Calculated properties

Task: estimate the transition-state theory on optB88-vdW//r²SCAN+rVV10 result for tetrakis(dimethylamido)hafnium adsorbed on a full inhibitor layer of trichloro(propyl)silane (bound by Si(nPr)Cl3 + H* → SiC3H7Cl2* + HCl; 2.6 per nm²) on amorphous Si3N4 with 4.3 NH2 and 4.3 NH per nm² (1.16 nm² cell) (remark: not checked against measurements; one patch of a glass that a learned potential made; the slab has a lower form; with estimated vibrations).
Answer: Arrhenius activation energy of molecular desorption (250 °C) 0.97 eV, log10 of the rate constant of molecular desorption in s⁻¹ (150 °C) 7.5, log10 of the rate constant of molecular desorption in s⁻¹ (250 °C) 9.7 and log10 of the rate constant of molecular desorption in s⁻¹ (350 °C) 11.2

Task: estimate the r²SCAN+rVV10 result for the reaction Ru(tmm)(CO)3 → Ru(tmm)(CO)2* + CO* (Ru(tmm)(CO)3 = tricarbonyl(trimethylenemethane)ruthenium) at a full inhibitor layer of trimethoxy(propyl)silane (bound by Si(nPr)(OMe)3 → SiC5H13O2* + CH3O*; 1.3 per nm²) on clean C54-TiSi$_2$(001) surface (1.57 nm² cell) (remark: not checked against measurements; the inhibitors move aside, over an unknown barrier; the slab has a lower form).
Answer: reaction energy (from the separated reactants to the adsorbed products) -1.36 eV

Q: What does r²SCAN+rVV10//rev-vdW-DF2 give for the elementary step AlH(CH$_3$)Cl* → Al(CH$_3$)Cl* + H* at the Al/Rh-terminated (110) surface of RhAl (remark: this method puts whole depositions too far uphill)?
A: The reaction energy (each species adsorbed separately) is 0.06 eV.

Task: estimate the CCSD(T)//ωB97X-D3(BJ) result for S-atom loss on electron ionization of gaseous CrS$_2$ (products: CrS⁺ + S + 2 e⁻) (remark: not checked against measurements; some of this molecule's thresholds have a large triples correction).
Answer: thermochemical threshold energy at 0 K 10.97 eV

Q: What does LDA on r²SCAN+rVV10 geometries give for a free-standing (101) film of 6 cation layers cut from tetragonal (P42/nmc) HfO2 (indexed on a 3.6 × 3.6 × 5.2 Å cell, bare, doped with 1 Zr for Hf per 45 Å² cell, dopants in the outermost cation layer) (remark: not checked against measurements; the doped film is only metastable)?
A: The solution energy (taking up monoclinic ZrO2 and giving off monoclinic HfO2) is -0.168 eV per Zr and the change on doping in the vacuum-level step (face near the dopants minus far face) is -0.03 eV.

Q: What does RPBE ΔSCF on r²SCAN+rVV10 geometries give for a C atom (bonded to H, O and 2 C) of intact adsorbed AlMe2(OiPr) on pristine Ir(111) (coverage 0.98 per nm²) (remark: not checked against measurements; partly dissociated, with a bond stretched by over 18%)?
A: The core-level C 1s binding-energy shift (relative to C bonded to H, O and 2 C in gaseous AlMe2(OiPr), after adding the adsorbate-free surface's work function) is -0.81 eV.

Task: estimate the binary-encounter-Bethe (BEB) theory on Hartree-Fock orbitals with an ωB97M-V threshold result for gaseous HfH3Cl (name: chlorotrihydridohafnium) (remark: not checked against measurements; Hartree-Fock's electronic state may differ from DFT's).
Answer: total electron-impact ionization cross section at 12 eV 0.222 Å², total electron-impact ionization cross section at 15 eV 1.51 Å², total electron-impact ionization cross section at 20 eV 3.99 Å², total electron-impact ionization cross section at 30 eV 6.80 Å², total electron-impact ionization cross section at 50 eV 8.61 Å² and total electron-impact ionization cross section at 70 eV 8.81 Å²

Q: What does HSE06 on r²SCAN geometries give for an H atom (neighbours Ga at 1.54 Å (which has 3 O); nearest O at 2.48 and 2.61 Å) at an O vacancy holding one H (charge -1; as H on metal; the missing O was bonded to 1 In and 2 Ga; nearest metals Ga at 1.8 Å, Ga at 1.8 Å, In at 2.1 Å, Ga at 3.6 Å and Ga at 3.6 Å) in amorphous indium gallium zinc oxide with an atomic ratio of In:Ga:Zn = 2:3:1 (remark: such values missed their lab check, which had only other elements; a learned potential made the glass; it may ionize in a larger cell; metals trap two of the electrons, and in HSE06 such forms are almost never as stable as charge +1)?
A: The quadrupole coupling C_Q of ²H is 0.081 MHz and the field-gradient asymmetry η is 0.11.

Task: estimate the r2SCAN result for an O atom (bonded to 1 In and 2 Ga; 3.38 Å from the defect) at an O vacancy (charge 0; the missing O was bonded to 1 In, 1 Ga and 1 Zn; nearest metals In at 1.6 Å, Ga at 1.6 Å, Zn at 2.7 Å, Zn at 3.1 Å and Ga at 3.4 Å) in amorphous InGaZnO4 (remark: not checked against measurements; a learned potential made the glass; with the core hole its sign may differ).
Answer: initial-state O 1s binding-energy shift (relative to its element's mean in the defect-free film) -0.47 eV and initial-state O 1s binding-energy shift (relative to the same atom without the defect) -0.12 eV

Task: estimate the B2GP-PLYP-D3(BJ)//ωB97X-D3(BJ) result for the gas-phase dissociative ionization e⁻ + GaCl2(NEt2) → GaCl2 + NEt2⁺ (rearranged) + 2 e⁻ (remark: not checked against measurements).
Answer: thermochemical threshold energy at 0 K 8.31 eV

Q: What does PBEsol ΔSCF on r²SCAN+rVV10 geometries give for a surface Hf atom (bonded to 6 O, and to O of the adsorbate; 1.3 Å below the adsorbate-free surface's top heavy atom; one of 2 alike) beside reacted HCOOH (split into CHO2 (on Hf) and H (on O)) on pristine ($\bar{1}$11) facet of m-HfO$_2$ (coverage 0.76 per nm²) (remark: its lab check passed, but had no case like this; its calibration, in a metal, may not carry over; other products may be lower; less sure for a transition metal in a compound)?
A: The core-level Hf 4f7/2 binding energy (from the vacuum level of the adsorbate-free surface, calibrated to one measured line) is 21.34 eV.

Q: What does HSE06 give for Cu in an interstitial position in GeAsSe in Pnna, No. 52 (remark: not converged with the cell's size; a lower state may be missing; less sure for a partly filled d or f shell; this method missed its lab check)?
A: The transition level above valence band (+1/-1) is 2.03 eV and the transition level below conduction band (+1/-1) is 0.28 eV.

Q: What does RPBE give for a Re dopant on a Ti site in rock-salt titanium carbide in Fm$\bar{3}$m, No. 225 (remark: not checked against measurements)?
A: The isotropic principal value of the elastic dipole (positive if it expands the crystal) is -2.5 eV.

Q: What does PBEsol ΔSCF on r²SCAN geometries give for an O atom (bonded to 2 Zr at 2.11 to 2.25 Å and 2 Hf at 2.21 to 2.34 Å; 4.3 Å into the orthorhombic Hf0.5Zr0.5O2 from the electrode's outer plane that the polarization points away from) in a stack of Hf$_{0.5}$Zr$_{0.5}$O$_2$ (orthorhombic) between two W(001) contacts (remark: atoms' shifts narrowly missed their lab check; one small model of the interface; the shift's zero is unsure by a few tenths of an eV)?
A: The core-level O 1s binding-energy shift (relative to the mean line 3 to 5.5 Å from the metal in the orthorhombic Hf0.5Zr0.5O2) is 0.01 eV, the initial-state part of the O 1s shift (relative to the mean line 3 to 5.5 Å from the metal in the orthorhombic Hf0.5Zr0.5O2) is -0.01 eV and the final-state (screening) part of the O 1s shift (relative to the mean line 3 to 5.5 Å from the metal in the orthorhombic Hf0.5Zr0.5O2) is 0.02 eV.

Task: estimate the r²SCAN+rVV10 on rescaled rev-vdW-DF2 geometries result for W(100) with one W atom 3.1 Å below the surface replaced by Ti (remark: the same calculation in rev-vdW-DF2 missed its lab check on pure metals).
Answer: substitution energy (Ti taken from solid Ti, W returned to solid W) -0.75 eV and segregation energy (from the like site 4.6 Å deep, negative if this site is favored) -0.31 eV

Q: What does LAK ΔSCF on r²SCAN geometries give for an O atom (bonded to 3 Al at 1.77 to 1.92 Å; 2.7 Å from the defect's centre; 3.8 Å into the amorphous Al2O3 from the electrode's outer plane) at H on O's site (1.8 Å into the amorphous Al2O3 from the electrode's outer plane) in a stack of amorphous Al2O3 between TiN(001) electrodes with 5.2 more O per nm² (remark: atoms' shifts narrowly missed their lab check; one small model of the interface; the stack has a lower, rebuilt form)?
A: The core-level O 1s binding-energy shift (relative to the same atom without the defect) is 0.14 eV.

Q: What does scalar-relativistic LDA give for an isolated system of one neutral cadmium atom and one neutral antimony atom (lowest electronic state found, head-on collision, by centre-of-mass energy) (remark: not checked against measurements)?
A: The distance of closest approach (at 1000 eV) is 0.722 Å and the distance of closest approach (at 3000 eV) is 0.523 Å.

Q: What does r²SCAN-D4//ωB97X-D3(BJ) give for dissociative ionization of gaseous ZrCl$_3$I into ZrCl$_2$I + Cl⁺ + 2 e⁻ by electron impact (remark: not checked against measurements)?
A: The thermochemical threshold energy at 0 K is 17.96 eV.

Task: estimate the r2SCAN result for the 11 O atoms (those within 4 Å of the defect) at an O vacancy (charge 0; the missing O was bonded to 3 In and 1 Ga; nearest metals Ga at 1.7 Å, In at 2.0 Å, In at 2.5 Å, In at 2.7 Å and In at 3.2 Å) in amorphous indium-gallium oxide (1:1 In:Ga) (remark: not checked against measurements; a learned potential made the glass; it may ionize in a larger cell).
Answer: mean initial-state O 1s binding-energy shift (relative to the same atoms without the defect) 0.06 eV

Task: estimate the binary-encounter-Bethe (BEB) theory on Hartree-Fock orbitals with an ωB97M-V threshold result for gaseous SiO(OH) (name: hydroxooxosilicon) (remark: not checked against measurements).
Answer: peak total electron-impact ionization cross section 5.79 Å² and electron energy at the peak of the ionization cross section 86 eV

Q: What does r2SCAN give for an O atom (bonded to 1 In, 1 Ga and 1 Zn at 1.83 to 2.10 Å) in amorphous indium gallium zinc oxide with an atomic ratio of In:Ga:Zn = 3:1:2 (defect-free, quenched sample 1) (remark: such values missed their lab check; a learned potential made the glass)?
A: The quadrupole coupling C_Q of ¹⁷O is 5.57 MHz and the field-gradient asymmetry η is 0.44.

Q: What does optB88-vdW//rev-vdW-DF2 give for adsorbed AlHI$_2$ on Al-terminated θ-CuAl$_2$(001) (remark: the same calculation in rev-vdW-DF2 missed its lab check)?
A: The adsorption energy (negative if bound) is -2.06 eV and the formation energy (against Al(s), HI(g) and H2(g)) is -3.70 eV.

Task: estimate the r²SCAN+rVV10 result for the reaction HF(g) → F(surface) + 1/2 H2(g) on germanium (100) surface, initially bare with p(2×2) buckled dimers, with 3.1 × 10¹⁴ F atoms/cm² adsorbed (1.28 nm² cell) (remark: this method missed its lab check on metals).
Answer: mean reaction energy (from zero up to this coverage) -0.97 eV

Task: estimate the PBE0-D3(BJ)/SMD//B3LYP-D4 result for the aqueous cleavage of the Si-O bond of Si(OSi(OH)3)2(OH)-OSi(OH)3 (a cluster model of SiO2) by acid hydrolysis with H3O⁺ (3 further explicit waters, etchant at 1 mol/L, associative path) (remark: this method missed its lab check; probably too high, as the hydronium must stay beside the bond).
Answer: Gibbs energy barrier at 25 °C (largest rise from the reactants or any minimum reached first) 96.8 kJ/mol and log10 of the Eyring rate per bond in s⁻¹ (25 °C, 1 mol/L of etchant) -4.2